First-principles data

- rubidium iridium nitride (Rb<sub>2</sub>IrN<sub>2</sub>) in P-3m1, #164: DFT (r2SCAN) net magnetization 0.00 μB/atom
- InGaP2S8 in P222: r2SCAN+rVV10 net magnetization 0.00 μB/atom
- F4 Se1 in P2<sub>1</sub>2<sub>1</sub>2<sub>1</sub>, #19: HSE06+D3 net magnetization 0.00 μB/atom
- TbHg2 in P6/mmm: r2SCAN+D4 (remark: 4f moments left out; the magnetic order is undecided) net magnetization 0.07 μB/atom
- MnCu3 in Pm-3m: DFT (r2SCAN) net magnetization 0.00 μB/atom
- Cs5BiO in Immm: r2SCAN+rVV10 net magnetization 0.00 μB/atom
- intermetallic HfMn<sub>6</sub>Ga<sub>2</sub>Sn<sub>4</sub> in P6/mmm, #191: DFT (r2SCAN) net magnetization 1.57 μB/atom
- Br1 Cd1 H1 S1 in P6<sub>3</sub>mc, #186: r2SCAN+rVV10 net magnetization 0.00 μB/atom
- barium copper zirconium selenide (Ba<sub>2</sub>Cu<sub>2</sub>ZrSe<sub>5</sub>) in C2/m, #12: hybrid DFT (HSE06) net magnetization 0.00 μB/atom
- tantalum tungsten silicide (TaWSi<sub>4</sub>) in P4/mmm, #123: DFT (r2SCAN) net magnetization 0.00 μB/atom
- intermetallic NiZn<sub>4</sub> in I4/m, #87: DFT (r2SCAN) net magnetization 0.00 μB/atom
- intermetallic SrPtIn<sub>2</sub> in Cmcm, #63: DFT (r2SCAN) net magnetization 0.00 μB/atom
- L12 Ni<sub>3</sub>Al: DFT (r2SCAN) net magnetization 0.23 μB/atom; vs expt.: saturation moment per atom = 0.0563 μB (magnetization measurement)
- Ta4AlC3 in P63/mmc: DFT (r2SCAN) net magnetization 0.00 μB/atom
- Cu1 Ga3 Sb2 Te2 in P-4m2, #115: HSEsol net magnetization 0.00 μB/atom
- rodolicoite (FePO<sub>4</sub>): r2SCAN+U net magnetization 0.00 μB/atom